DFT results

wurtzite gallium(III) nitride, Au-for-Ga substitution (AuGa), [defect] = 1×10²⁰ cm⁻³, q = -2, ignoring scattering from mobile carriers
functional: r2SCAN + T-matrix and Boltzmann transport
remark: this method missed its lab check on dopants that give free carriers
mean phonon-defect scattering rate at 1 THz (mass perturbation only): 0.17 ns⁻¹
mean phonon-defect scattering rate at 1.5 THz (mass perturbation only): 1.1 ns⁻¹
mean phonon-defect scattering rate at 2 THz (mass perturbation only): 5.2 ns⁻¹
mean phonon-defect scattering rate at 3 THz (mass perturbation only): 110 ns⁻¹
mean phonon-defect scattering rate at 4 THz (mass perturbation only): 75 ns⁻¹
mean phonon-defect scattering rate at 6 THz (mass perturbation only): 33 ns⁻¹

rhombohedral IGZO (R3m, rhombohedral), Ir-for-In substitution (IrIn), ordered structure, neutral charge state, defect concentration 1×10²⁰ cm⁻³
functional: PBEsol (partly with r2SCAN force constants) + T-matrix and Boltzmann transport
remark: the same calculation in r2SCAN missed its lab check; the real, disordered material conducts heat much less well
mean phonon-defect scattering rate at 0.5 THz (mass perturbation only): 0.0082 ns⁻¹
mean phonon-defect scattering rate at 1 THz (mass perturbation only): 0.15 ns⁻¹
mean phonon-defect scattering rate at 1.5 THz (mass perturbation only): 1.0 ns⁻¹
mean phonon-defect scattering rate at 2 THz (mass perturbation only): 16 ns⁻¹
mean phonon-defect scattering rate at 3 THz (mass perturbation only): 18 ns⁻¹
mean phonon-defect scattering rate at 4 THz (mass perturbation only): 23 ns⁻¹